Al9 Ir2 La1 (space group No. 141) / DFT-r2SCAN / K_0: 122 GPa
B3 Re2 (space group No. 166) / DFT-r2SCAN / K_0: 347 GPa
Nb1 O5 Sb1 (space group No. 9) / r2SCAN+rVV10 / K_0: 141 GPa
Zn3Rh2GeO8 (space group C2/m) / DFT-r2SCAN / K_0: 187 GPa